Calculated properties

r2SCAN predicts that AgVO3 [R-3] has a √⟨u_c²⟩ of Ag at 298 K of 0.101 Å, an rms displacement of Ag perpendicular to c at 298 K of 0.125 Å, a √⟨u_c²⟩ of V at 298 K of 0.086 Å, an rms displacement of V perpendicular to c at 298 K of 0.096 Å, a √⟨u_c²⟩ of O at 298 K of 0.107 Å and an rms displacement of O perpendicular to c at 298 K of 0.109 Å.
r2SCAN gives rhombohedral Sr3MoO6 [R-3] a √⟨u_c²⟩ of Sr at 298 K of 0.090 Å, an rms displacement of Sr perpendicular to c at 298 K of 0.082 Å, a √⟨u_c²⟩ of Mo at 298 K of 0.072 Å, an rms displacement of Mo perpendicular to c at 298 K of 0.070 Å, a √⟨u_c²⟩ of O at 298 K of 0.096 Å and an rms displacement of O perpendicular to c at 298 K of 0.090 Å.
r²SCAN+U gives monoclinic La2MnVO6 [P21/c] a square root of the a-axis mean-square displacement of La at 298 K of 0.083 Å, a b-axis RMS displacement of La at 298 K of 0.084 Å, a √⟨u_c²⟩ of La at 298 K of 0.080 Å, a square root of the a-axis mean-square displacement of Mn at 298 K of 0.075 Å, a b-axis RMS displacement of Mn at 298 K of 0.074 Å and a √⟨u_c²⟩ of Mn at 298 K of 0.075 Å.
r2SCAN predicts that Ruddlesden-Popper SrSm2Al2O7 has a √⟨u_c²⟩ of O at 298 K of 0.075 Å and an rms displacement of O perpendicular to c at 298 K of 0.077 Å.
r2SCAN predicts that monoclinic Ho2HgO4 [C2/m] has a square root of the a-axis mean-square displacement of O at 298 K of 0.079 Å, a b-axis RMS displacement of O at 298 K of 0.084 Å and a √⟨u_c²⟩ of O at 298 K of 0.080 Å.
r²SCAN+U predicts that monoclinic MnGa2MoO6 [C2/c] has a square root of the a-axis mean-square displacement of Mn at 298 K of 0.099 Å, a b-axis RMS displacement of Mn at 298 K of 0.073 Å, a √⟨u_c²⟩ of Mn at 298 K of 0.074 Å, a square root of the a-axis mean-square displacement of Ga at 298 K of 0.068 Å, a b-axis RMS displacement of Ga at 298 K of 0.071 Å and a √⟨u_c²⟩ of Ga at 298 K of 0.065 Å.
r2SCAN gives orthorhombic Mg2GaSbN4 [Pmn21] a square root of the a-axis mean-square displacement of Mg at 298 K of 0.071 Å, a b-axis RMS displacement of Mg at 298 K of 0.069 Å, a √⟨u_c²⟩ of Mg at 298 K of 0.076 Å, a square root of the a-axis mean-square displacement of Ga at 298 K of 0.062 Å, a b-axis RMS displacement of Ga at 298 K of 0.064 Å and a √⟨u_c²⟩ of Ga at 298 K of 0.064 Å.
r2SCAN predicts that monoclinic Y2Al3Si2 [C2/m] has a square root of the a-axis mean-square displacement of Y at 298 K of 0.062 Å, a b-axis RMS displacement of Y at 298 K of 0.067 Å, a √⟨u_c²⟩ of Y at 298 K of 0.071 Å, a square root of the a-axis mean-square displacement of Al at 298 K of 0.105 Å, a b-axis RMS displacement of Al at 298 K of 0.083 Å and a √⟨u_c²⟩ of Al at 298 K of 0.087 Å.